Simulation summary

clean GaN(0001)-2×2 with Ga adatoms, reaction H2O(g) → OH* + H* (dissociative adsorption; OH goes to the Ga rest atom and H to the Ga adatom) at an adatom and the nearest rest atom (bare Ga and bare Ga), 1.05 nm² cell by r2SCAN+rVV10 => R(O-Ga) in the transition-state geometry, new bond 1.90 Å, R(H-Ga) in the transition-state geometry, new bond 1.98 Å, transition-state interatomic distance of the O–H bond broken in the reaction 1.44 Å, lower bound on ν_imag at the transition state 1188 cm-1